First-principles data

According to DFT (r2SCAN), Ag2TeI4 in I4/m has a min. optical phonon freq. at Γ (imag. as negative) of 32.63 cm-1, an average high-frequency dielectric constant of 5.957 and a long-wavelength refractive index n$_{∞}$ averaged over polarisation directions of 2.441.